DFT results

formula & case & theory & remark & result \\
\hline
F-Si(100) surface (2×1, 1 F on each dimer atom) & etch step F2(g) → F (on a further Si) + F (on a further Si and its neighbour Si), with the surface's Si-Si parted (the first reaction of F2 near the C-Si dimer bond of (*Si)2(*SiF)CF; C in place of the reacting Si atom), simulation cell of 1.18 nm² & r2SCAN+rVV10 & - & TS bond distance of the F–F bond cleaved in the reaction 1.43 Å \\
(110) face of bare molybdenum & ordered monolayer of the phosphonic acid C11H23O3P (R-PO(OH)2 → RPO3H* + ½ H2, R = undec-10-enyl) & r2SCAN+rVV10 on rev-vdW-DF2 geometries & not checked against measurements; a small difference, which magnifies errors & grafting energy per additional molecule between grafting densities of 3.58 and 4.09 nm⁻² (negative = favourable) -4.3 eV; grafting energy per additional molecule between grafting densities of 4.09 and 4.77 nm⁻² (negative = favourable) -5.0 eV \\
amorphous InGaZnO4 with 6.9 OH per nm² & etch step *In + *OH + HF(g) → *In-F + H2O(g) (HF turning OH into H2O, with its F going to In), 1.16 nm² cell & ωB97M-V//r2SCAN+rVV10 & not checked against measurements; one patch of a glass that a learned potential made; the surface is metastable, as it has a lower form & ΔE_ads before reaction (negative if bound) -0.83 eV; ΔE (separated reactants → separated products) -0.44 eV; final-state energy before desorption, relative to the separated reactants -1.03 eV; E_des of the gaseous product 0.59 eV \\
SiHF3* → SiF3* + H* on Ru/Si-terminated RuSi(110) with the CsCl structure & - & harmonic transition-state theory on r2SCAN+rVV10//rev-vdW-DF2 & the same calculation in rev-vdW-DF2 missed its lab check on barriers; the path may rise further; it probably has a faster way to split; only an estimate, as no saddle converged & log₁₀(k_−1/s⁻¹), reverse step, per site with θ = 1 for each reacting adsorbate, T = 300 °C 2.8; base-10 logarithm of the reactive sticking coefficient at 300 °C -1.5 \\